Computed values

Hf₂RuGa₂ in P4/mbm, #127 / r2SCAN / magnetization M 0.0 μ_B/atom
Mn₃AlB₄ in Pmmm, #47 / r2SCAN / magnetization M 0.0 μ_B/atom
Li₂AlVO₄ in P1̄, #2 / r2SCAN+U / magnetization M 0.0 μ_B/atom
Ti₂NiZn in P4/mmm, #123 / r2SCAN / magnetization M 0.0 μ_B/atom
Sc6Ir5Au in Cmmm / r2SCAN / magnetization M 0.0 μ_B/atom
pyrochlore Gd₂Pd₂O₇ / r2SCAN / magnetization M 0.0 μ_B/atom
NbNi₁₄In in P4/mmm, #123 / r2SCAN / magnetization M 0.0 μ_B/atom
VIrPt₂ in P4/mmm, #123 / r2SCAN / magnetization M 0.2 μ_B/atom
WFe₄Al₅ in P4/mmm, #123 / r2SCAN / magnetization M 0.0 μ_B/atom
La₂TcO₅ in I4/m, #87 / r2SCAN / magnetization M 0.0 μ_B/atom
Na₃ScU₂S₆ in C2/m, #12 / r2SCAN / magnetization M 0.5 μ_B/atom
Cr₃AlC in Pm3̄m, #221 / r2SCAN / magnetization M 1.4 μ_B/atom
FeUI₆ in C2/m, #12 / r2SCAN+U+rVV10 / magnetization M 0.0 μ_B/atom
La10Ga3As3 in P-62m / r2SCAN / magnetization M 0.0 μ_B/atom
CePd₅Ge₃ in Pnma, #62 / r2SCAN / magnetization M 0.1 μ_B/atom
Ca4Pu3TiN8 in R-3m / r2SCAN / magnetization M 0.8 μ_B/atom
Fe5(PO4)4 in P-1 / r2SCAN+U / magnetization M 0.0 μ_B/atom
Fr₂KMoCl₆ in Fm3̄m, #225 / r2SCAN+U+rVV10 / magnetization M 0.0 μ_B/atom
RbLiCrCl₆ in C2, #5 / r2SCAN+U+rVV10 / magnetization M 0.2 μ_B/atom
Cs₃EuF₇ in Cm, #8 / r2SCAN / magnetization M 0.5 μ_B/atom
Co₅Rh₂ in C2/c, #15 / r2SCAN / magnetization M 1.6 μ_B/atom
Cs₂RbZnF₆ in Fm3̄m, #225 / r2SCAN / magnetization M 0.1 μ_B/atom
Sc₄Fe₂Ga₅ in P2/m, #10 / r2SCAN / magnetization M 0.0 μ_B/atom
La8Ge5Se in I-4 / r2SCAN / magnetization M 0.1 μ_B/atom